Calculated properties

HISS run on near-interfacial V_O defect with one H atom added, a-HfO2 on a-Al2O3, at a depth of 0.9 Å in amorphous Al2O3 from interface 1 (remark: one site in one model; includes a wider rearrangement of the stack; the same calculation in HSE06 missed its lab check) finished: (+1/-1) charge transition level above the VBM of amorphous HfO2 = 5.15 eV
TASK run on N_O near the a-HfO2/a-SiO2 interface, a-HfO2 side, 0.7 Å from interface 1, local coordination 1 Hf + 1 Si (remark: one site in one model; the glass itself may hold the carrier; the same calculation in HSE06 missed its lab check) finished: (+1/-1) charge transition level above the VBM of amorphous HfO2 = 0.89 eV